First-principles data

zinc-blende SiGe, Cu<sub>Si</sub>, 1 of 27 replaced by DFT-PBEsol (remark: doubtful) -> net spin magnetisation per cell 0.145 μB, largest local magnetic moment (spin contribution) 0.015 μB
CdAt<sub>3</sub> [C2, No. 5], neutral v<sub>At</sub> (site 2 of 4), 32-atom supercell by DFT (LDA) -> net spin magnetisation per cell 0.959 μB, largest local magnetic moment (spin contribution) 0.225 μB
K<sub>2</sub>FeGeTe<sub>4</sub> [I-42m, No. 121], Sb<sub>Fe</sub>, 1 of 4 replaced by MS-PBEl -> net spin magnetisation per cell 11 μB, largest local magnetic moment (spin contribution) 3.323 μB
L12 FePd<sub>3</sub> [Pm-3m, No. 221], Au<sub>Pd</sub>, 1 of 24 replaced by mTASK (remark: doubtful) -> net spin magnetisation per cell 36.52 μB
FeTi<sub>2</sub>O<sub>5</sub> (ferrous dititanate) [Cmcm, No. 63], neutral v<sub>Fe</sub>, 48-atom supercell by r2SCAN+rVV10 -> net spin magnetisation per cell 22 μB, largest local magnetic moment (spin contribution) 3.751 μB
SnTaO3 [C2], In substituting for Sn (site 2 of 2), 1 in 6 by DFT-r2SCAN (remark: doubtful: the moment doesn't fit the electron count, so bands are partly filled on this k-mesh) -> net spin magnetisation per cell 0.772 μB, largest local magnetic moment (spin contribution) 0.039 μB
AuCl (aurous chloride) [I4<sub>1</sub>/amd, No. 141], Pb<sub>Au</sub>, 1 of 16 replaced by vdW-DF-cx -> net spin magnetisation per cell 0.926 μB, largest local magnetic moment (spin contribution) 0.432 μB
Al<sub>4</sub>NP<sub>2</sub>As [Pmm2, No. 25], neutral v<sub>P</sub> (site 1 of 2), 32-atom supercell by vdW-DF (remark: doubtful: the moment doesn't fit the electron count, so bands are partly filled on this k-mesh) -> net spin magnetisation per cell 0.852 μB, largest local magnetic moment (spin contribution) 0.192 μB
In<sub>4</sub>Te<sub>2</sub>SeS [R3m, No. 160], Bi<sub>Te</sub> (site 1 of 2), 1 of 8 replaced by DFT (LDA) (remark: doubtful) -> net spin magnetisation per cell 0.497 μB, largest local magnetic moment (spin contribution) 0.248 μB
SbBrCl3 [P1], neutral Br vacancy (site 1 of 2), 30-atom cell by rVV10 -> net spin magnetisation per cell 1 μB, largest local magnetic moment (spin contribution) 0.145 μB
ScIn<sub>5</sub>N<sub>6</sub> [P3m1, No. 156], neutral v<sub>In</sub> (site 5 of 5), 36-atom supercell by PBEsol+SOC -> net spin magnetisation per cell 2.997 μB, largest local magnetic moment (spin contribution) 0.503 μB, magnitude of the largest atomic orbital magnetic moment 0.002 μB
Sc<sub>2</sub>Se<sub>3</sub> (scandium sesquiselenide) [C2/c, No. 15], Ti<sub>Sc</sub> (site 1 of 2), 1 of 12 replaced by r2SCAN+rVV10 -> net spin magnetisation per cell 1 μB, largest local magnetic moment (spin contribution) 0.827 μB
Cu<sub>3</sub>VS<sub>2</sub>Te<sub>2</sub> [Cmm2, No. 35], neutral Cu<sub>S</sub>, 32-atom supercell by DFT-PBEsol -> net spin magnetisation per cell 1 μB, largest local magnetic moment (spin contribution) 0.567 μB
pyrite-type SnO2 [Pa-3], Zn substituting for Sn, 1 in 16 by N12 -> net spin magnetisation per cell 2 μB, largest local magnetic moment (spin contribution) 0.171 μB
RbNiBr3 [P63/mmc], neutral Ni vacancy, 30-atom cell by DFT-r2SCAN (remark: not the ground state) -> net spin magnetisation per cell 8 μB, largest local magnetic moment (spin contribution) 1.488 μB
Mg<sub>2</sub>Zn<sub>2</sub>S<sub>3</sub>Se [R3m, No. 160], Cu<sub>Zn</sub> (next to 4 S), 1 of 8 replaced by DFT-PBEsol (remark: doubtful: the moment doesn't fit the electron count, so bands are partly filled on this k-mesh) -> net spin magnetisation per cell 0.556 μB, largest local magnetic moment (spin contribution) 0.205 μB